[GGA-PBE] Sr2ZrTiO6 in I4/m, at 6 GPa: cell volume per atom = 12.8 Å^3/atom
[GGA-PBE] GdRuNiSi2 in I-4m2, ε_[001] = +1.5%, uniaxial: average Poisson strain = -0.397 %